crystal, space group, method, remark, result
tetragonal ScHf2In3, P4/mmm, r²SCAN, -, ρ × λ (worst axis) 42.3 ×10⁻¹⁶ Ω m²
Zr2V4Al3N3, C2/c, r²SCAN, -, average Bader charge of Zr 1.55 e; average Bader charge of V 0.95 e; average Bader charge of Al -0.52 e; average Bader charge of N -1.78 e
tetragonal HfRhAl5, P4/mmm, r²SCAN, -, "ε″ (interband, 3 eV) 15; ε″ (interband, 5 eV) 11"
monoclinic Tl3CeCl7, Cm, HSE, -, calculated smallest direct gap 1.91 eV; calculated E_gap with SO coupling 1.74 eV; calculated lowest direct bandgap including spin-orbit interaction 1.75 eV
Sr5Ga2Ge, I4/mcm, r²SCAN, -, formation enthalpy -0.5 eV atom⁻¹
Zr2Cr30P19, P-6, r²SCAN, "metallic, and in good metals electrons carry most of the heat", K/μ 1.12; longitudinal speed of sound 6.52 km s⁻¹; transverse elastic wave velocity vt 4.16 km s⁻¹; average sound speed v_avg 4.58 km s⁻¹; TD 582 K; minimum lattice contribution to the thermal conductivity 1.5 W m-1 K-1
rhombohedral ordered Ba0.25Sr0.75, R-3m, r²SCAN, -, average Bader charge of Ba 0.26 e; average Bader charge of Sr -0.09 e
monoclinic C4H8O2S2, P21/c, r²SCAN+rVV10, -, principal EFG component Vzz at the O site 16.4 ×10²¹ V/m²; EFG asymmetry parameter η at the O site 0.24; abs(CQ) for O 10.1 MHz; highest O NQR frequency 3.00 MHz; principal EFG component Vzz at the S site -18.7 ×10²¹ V/m²; EFG asymmetry parameter η at the S site 0.36
tetragonal Sr2Ir4AlGe3, P-4m2, r²SCAN, -, unscreened Drude plasma frequency ħω_p 3.89 eV; minimum unscreened plasma energy over polarizations 2.86 eV; lowest plasmon energy 14.72 eV; plasmonic figure of merit −ε′/ε″ at 633 nm 0.13; solar absorptance αs (opaque) 43 %; luminous transmittance T_lum for a 10 nm thin film 30 %
monoclinic La4AuSeS2, P2/m, r²SCAN+rVV10, -, ρ × λ (worst axis) 28.9 ×10⁻¹⁶ Ω m²
orthorhombic Ca3Zn3Ga8, Immm, r²SCAN, -, wavelength of the reflectance dip 670 nm; reflectance at the dip minimum 61 %
monoclinic Nb7Se12, C2/m, r²SCAN+rVV10, -, net magnetization 0.0 μB per atom